First-principles data

Formula & Space group & Case & Theory & ²⁷Al nuclear quadrupole coupling constant (NQCC) [MHz] & net spin within the atom's Voronoi cell [electrons] \\
\hline
wurtzite aluminum nitride & P6$_3$mc & substitutional Os impurity at the Al site (Os$_{Al}$), charge +3, spin 1, about C3v symmetry, nucleus: Al with 4 N at 1.84 to 2.03 Å, 3.1 Å from the atom with the most spin, mean of 3 alike & PBEsol on HSE06 geometries & 14.5 & 0.014 \\